DFT results

## WCo₅ [Cmmm]
PBEsol+SOC results
magnetic moment: 0.76 μ_B/atom

## BaNb₃O₈ [P2₁/m]
SevenNet-0 (machine-learned potential) results
remark: without LO-TO splitting
highest optical phonon frequency at Γ: 794 cm-1